Within r2SCAN+U, ErCrTeO6 [P-31c] (at 300 K) is found to have a phonon thermal conductivity of 13 W/mK, a κ_L (isotopically pure) of 13 W/mK, a lattice thermal conductivity κ_L for 100 nm grains of 7.5 W/mK, a phonon thermal diffusivity of 5.0 mm²/s, a C_V of 2.50 MJ/(m³ K) and a heat-capacity-weighted anharmonic linewidth (% of frequency) of 0.75.
AlGePSr2 [#11] (evaluated at temperature T = 600 K) was studied in r2SCAN+rVV10, where its phonon thermal conductivity equals 1.3 W/mK, its κ_L (isotopically pure) equals 1.3 W/mK, its lattice thermal conductivity κ_L for 100 nm grains equals 1.1 W/mK, its phonon thermal diffusivity equals 0.91 mm²/s, its C_V equals 1.43 MJ/(m³ K) and its heat-capacity-weighted anharmonic linewidth (% of frequency) equals 3.4.
Within DFT (r2SCAN), MnIn2AlS6 [C2/c] (at 300 K) is found to have an a-axis phonon thermal conductivity κ_ph of 1.8 W/mK, a phonon thermal conductivity along b of 1.9 W/mK and a lattice thermal conductivity along the c axis of 1.8 W/mK.
PtRb2S2 [#71] (evaluated at temperature T = 300 K) was studied in r2SCAN+rVV10, where its a-axis phonon thermal conductivity κ_ph equals 7.9 W/mK, its phonon thermal conductivity along b equals 2.0 W/mK and its lattice thermal conductivity along the c axis equals 2.1 W/mK.
F2O3Te2 [#2] (evaluated at temperature T = 300 K) was studied in r2SCAN+rVV10, where its phonon thermal conductivity equals 2.8 W/mK, its κ_L (isotopically pure) equals 2.8 W/mK, its lattice thermal conductivity κ_L for 100 nm grains equals 2.2 W/mK, its phonon thermal diffusivity equals 1.2 mm²/s, its C_V equals 2.35 MJ/(m³ K) and its heat-capacity-weighted anharmonic linewidth (% of frequency) equals 2.2.
Within DFT (r2SCAN), double perovskite La2MgO6Zr (evaluated at temperature T = 300 K) is found to have an a-axis phonon thermal conductivity κ_ph of 4.0 W/mK, a phonon thermal conductivity along b of 3.4 W/mK and a lattice thermal conductivity along the c axis of 4.0 W/mK.
Within DFT (r2SCAN), LiO4PRb2 [#36] (evaluated at temperature T = 300 K) is found to have an a-axis phonon thermal conductivity κ_ph of 1.8 W/mK, a phonon thermal conductivity along b of 0.90 W/mK and a lattice thermal conductivity along the c axis of 1.1 W/mK.
Within r2SCAN+U, MnO6SnZr [#102] (evaluated at temperature T = 300 K) is found to have a phonon thermal conductivity of 15 W/mK, a κ_L (isotopically pure) of 16 W/mK, a lattice thermal conductivity κ_L for 100 nm grains of 9.1 W/mK, a phonon thermal diffusivity of 5.7 mm²/s, a C_V of 2.70 MJ/(m³ K) and a heat-capacity-weighted anharmonic linewidth (% of frequency) of 1.2.
Within DFT (r2SCAN), platinum(II) sulfate [#84] (evaluated at temperature T = 300 K) is found to have a phonon thermal conductivity of 20 W/mK, a κ_L (isotopically pure) of 21 W/mK, a lattice thermal conductivity κ_L for 100 nm grains of 11 W/mK, a phonon thermal diffusivity of 11 mm²/s, a C_V of 1.92 MJ/(m³ K) and a heat-capacity-weighted anharmonic linewidth (% of frequency) of 0.83.
Within r2SCAN+U, CoMg14O16V [#123] (evaluated at temperature T = 300 K) is found to have an a-axis phonon thermal conductivity κ_ph of 31 W/mK, a phonon thermal conductivity along b of 31 W/mK and a lattice thermal conductivity along the c axis of 33 W/mK.
RbV(SO4)2 [R-3] (at 600 K) was studied in r2SCAN+U, where its phonon thermal conductivity equals 1.4 W/mK, its κ_L (isotopically pure) equals 1.4 W/mK, its lattice thermal conductivity κ_L for 100 nm grains equals 1.3 W/mK, its phonon thermal diffusivity equals 0.54 mm²/s, its C_V equals 2.54 MJ/(m³ K) and its heat-capacity-weighted anharmonic linewidth (% of frequency) equals 7.0.
Within r2SCAN+rVV10, Al2Se2Te2Zn [#5] (evaluated at temperature T = 300 K) is found to have a phonon thermal conductivity of 7.1 W/mK, a κ_L (isotopically pure) of 7.3 W/mK, a lattice thermal conductivity κ_L for 100 nm grains of 3.7 W/mK, a phonon thermal diffusivity of 5.0 mm²/s, a C_V of 1.41 MJ/(m³ K) and a heat-capacity-weighted anharmonic linewidth (% of frequency) of 0.74.
platinum(IV) selenide [#166] (evaluated at temperature T = 300 K) was studied in r2SCAN+rVV10, where its phonon thermal conductivity equals 59 W/mK, its κ_L (isotopically pure) equals 63 W/mK, its lattice thermal conductivity κ_L for 100 nm grains equals 20 W/mK, its phonon thermal diffusivity equals 34 mm²/s, its C_V equals 1.73 MJ/(m³ K) and its heat-capacity-weighted anharmonic linewidth (% of frequency) equals 0.24. In the lab, PtSe2 (P-3m1) shows a thermal conductivity of 38.9 W/(m K) (in the basal plane, 42 nm thick flake, from Eg mode, optothermal Raman).
AsO8Sc2V [#119] (evaluated at temperature T = 600 K) was studied in DFT (r2SCAN), where its phonon thermal conductivity equals 2.6 W/mK, its κ_L (isotopically pure) equals 2.6 W/mK, its lattice thermal conductivity κ_L for 100 nm grains equals 2.4 W/mK, its phonon thermal diffusivity equals 0.81 mm²/s, its C_V equals 3.22 MJ/(m³ K) and its heat-capacity-weighted anharmonic linewidth (% of frequency) equals 6.1.
CaP2Sr [#189] (evaluated at temperature T = 300 K) was studied in r2SCAN+rVV10, where its phonon thermal conductivity equals 5.7 W/mK, its κ_L (isotopically pure) equals 5.7 W/mK, its lattice thermal conductivity κ_L for 100 nm grains equals 3.6 W/mK, its phonon thermal diffusivity equals 3.8 mm²/s, its C_V equals 1.47 MJ/(m³ K) and its heat-capacity-weighted anharmonic linewidth (% of frequency) equals 1.4.
Within DFT (r2SCAN), Be3F9KZn [#188] (evaluated at temperature T = 300 K) is found to have an a-axis phonon thermal conductivity κ_ph of 1.2 W/mK, a phonon thermal conductivity along b of 1.2 W/mK and a lattice thermal conductivity along the c axis of 1.6 W/mK.